Simulation summary

NaLiSr4Co16Al12Si4 (P4mm) | r2SCAN | maximum on-site magnetic moment 0.68 μB | volume magnetization μ_0M 0.00 T | absolute spin polarisation at the Fermi level 1 %
ordered Ba0.5Sr0.5SiN2 (#61) | HSE06 | theoretical band gap 4.09 eV
AlCoIrZn (#216) | r2SCAN | ΔE_f -0.47 eV per atom
α-lithium metaaluminate | r2SCAN | STH binding energy 0.73 eV | hole polaron level above the VBM 2.25 eV
potassium stannate (K2SnO3) (#62) | r2SCAN | net magnetic moment μ 0.00 μB/atom
ScNi4In (F-43m) | r2SCAN | ΔE_f -0.40 eV per atom
Ca2MgSnTe4 (#166) | r2SCAN+rVV10 | modulus of elasticity in shear 26 GPa | E 66 GPa
Li10Mg(PO4)4 (Pm) | r2SCAN+U, scaled to measurement | Mn²⁺ emission energy (r2SCAN+U) 2.42 eV
Ta4Zn (#11) | r2SCAN | ΔE_f 0.03 eV per atom
Bi2CdS4 (#227) | r2SCAN+rVV10 | hydrogenic donor ionization energy E_D 4.9 meV | a_B* of a hydrogen-like donor 60.4 Å | static permittivity ε_s in the screened Coulomb potential of a point charge 24.3
FeN3Ta2 (#194), (10-10)-oriented surface | r2SCAN | γ_surf 2.30 J/m^2
BiInLi4O6 (#13) | r2SCAN | net magnetic moment μ 0.00 μB/atom